DFT results

We ran r2SCAN on Al1 Ca8 Mg2 (Imm2) and found that its volume is 35.7 Å³ per atom. We ran r2SCAN+rVV10 on Br1 Cl6 K1 Tc1 (C2) and found that its mean Bader basin volume (K) is 22.9 Å³, its mean Bader basin volume (Tc) is 12.6 Å³, its mean Bader basin volume (Br) is 33.9 Å³ and its mean Bader basin volume (Cl) is 30.6 Å³. We ran r2SCAN+rVV10 on As1 Ba2 Bi1 Hg1 (Cmc2₁) and found that its volume is 35.3 Å³ per atom. When Ba5 Bi2 (C2/c) is calculated with r2SCAN+rVV10, the nearest neighbours (Ba–Bi) is 3.54 Å. When Ba1 F12 Ta2 (P1) is calculated with r2SCAN shifted to the HSE06 gap, the refractive index at 589 nm (at 19° from c) is 1.48, the refractive index at 589 nm (at 31° from b) is 1.50 and the refractive index at 589 nm (nearly perpendicular to the bc plane) is 1.51. We ran r2SCAN on Ir1 La8 Rh5 (I4̄) and found that its resistivity times mean free path along worst axis is 27.8 ×10⁻¹⁶ Ω m². We ran r2SCAN on Hf4Al3 (P6/mmm) and found that its colour CIELAB (L*) is 83, its colour CIELAB (a*) is 0.00, its colour CIELAB (b*) is 3 and its colour CIELAB (C*) is 3. We ran r2SCAN on Ge6 Hf4 Mn7 (Im3̄m) and found that its electrons per atom (filled shells, Hf 5d) is 3.2, its band centre from the Fermi level (filled shells, Hf 5d) is -2.62 eV, its electrons per atom (filled shells, Mn 3d) is 5.8, its band centre from the Fermi level (filled shells, Mn 3d) is -2.50 eV, its electrons per atom (filled shells, Ge 4s) is 1.4 and its band centre from the Fermi level (filled shells, Ge 4s) is -9.41 eV. We ran r2SCAN+U on Cu1 O6 Si2 Zn1 (C2/c) and found that its mean Bader basin volume (Cu) is 9.2 Å³, its mean Bader basin volume (Zn) is 10.7 Å³, its mean Bader basin volume (Si) is 2.8 Å³ and its mean Bader basin volume (O) is 14.2 Å³. We ran r2SCAN on Hf2 Sc1 Zr7 (Immm) and found that its reflectance (450 nm) is 54 %, its reflectance (550 nm) is 55 %, its reflectance (633 nm) is 57 % and its reflectance (650 nm) is 57 %. We ran r2SCAN on As4 Ni3 Pd1 Ti2 Zr1 (Pm) and found that its mean Bader basin volume (Zr) is 13.5 Å³, its mean Bader basin volume (Ti) is 10.4 Å³, its mean Bader basin volume (Ni) is 13.0 Å³, its mean Bader basin volume (Pd) is 17.9 Å³ and its mean Bader basin volume (As) is 20.3 Å³. When Ag2 La4 N1 (I4/mmm) is calculated with r2SCAN, the wavelength (dip in reflectance) is 740 nm and the reflectance (dip in reflectance) is 52 %. When Cr5 K1 S8 (C2/m) is calculated with HSE06, the computed least direct gap is 2.18 eV. When bcc Sn (Im-3m) is calculated with r2SCAN, the nearest neighbours (Sn–Sn) is 3.27 Å. When BaYAu2Ge2 (P-3m1) is calculated with r2SCAN, the nearest neighbours (Au–Ge) is 2.61 Å, the nearest neighbours (Y–Au) is 3.06 Å and the nearest neighbours (Ba–Ge) is 3.51 Å. We ran r2SCAN+U on Magnéli phase Ti₅O₉ and found that its electron mass (at 13° from b) is 7.7 m_e, its electron mass (at 42° from the normal to the bc plane) is 26 m_e and its electron mass (at 30° from the normal to the ab plane) is 49 m_e. We ran r2SCAN on Cu1 La8 Zn2 (C2/m) and found that its states at the Fermi level is 0.94 per eV per atom. When Ba1 Co1 Ge1 (P4/nmm) is calculated with r2SCAN+rVV10, the mean Bader basin volume (Ba) is 41.1 Å³, the mean Bader basin volume (Co) is 14.5 Å³ and the mean Bader basin volume (Ge) is 27.6 Å³. When Ca2 Mg1 Se4 Y1 (P2/m) is calculated with r2SCAN, the plasma frequency is 3.33 eV, the rms Fermi velocity is 6.31 ×10⁵ m/s, the resistivity times mean free path is 28.7 ×10⁻¹⁶ Ω m², the lowest plasma frequency is 2.97 eV, the highest plasma frequency is 3.73 eV and the resistivity times mean free path along best axis is 24.7 ×10⁻¹⁶ Ω m². When Be1 Mn1 Rb2 S4 (Fddd) is calculated with r2SCAN+rVV10, the formation energy is -1.13 eV per atom. We ran r2SCAN+U+rVV10 on Br6 Ca1 Rb1 V1 (P312) and found that its electron density of states mass is 4.0 m_e, its effective density of conduction states at 300 K is 2e+20 per cm³, its distance to the next conduction band of its spin is 1.30 eV, its distance to the conduction bottom of the other spin is 1.26 eV, its hole mass is 7.0 m_e and its hole density of states mass is 6.7 m_e. We ran r2SCAN on Ca1 O6 Ta2 (P3̄1m) and found that its energy above hull is 46 meV/atom, its cohesive energy is 7.14 eV/atom, its density is 6.91 g/cm³ and its formation energy with spin-orbit coupling is -3.241 eV/atom. We ran r2SCAN+U on K1 O2 Pu1 (R3̄m) and found that its electrons per atom (filled shells, K 3p) is 5.9, its band centre from the valence band top (filled shells, K 3p) is -14.90 eV, its electrons per atom (filled shells, Pu 6d) is 1.2, its band centre from the valence band top (filled shells, Pu 6d) is -4.20 eV, its electrons per atom (filled shells, Pu 5f) is 5.3 and its band centre from the valence band top (filled shells, Pu 5f) is -0.67 eV. When Ba3PdCu (P21/m) is calculated with r2SCAN, the mean Bader basin volume (Ba) is 36.4 Å³, the mean Bader basin volume (Pd) is 43.4 Å³ and the mean Bader basin volume (Cu) is 29.7 Å³.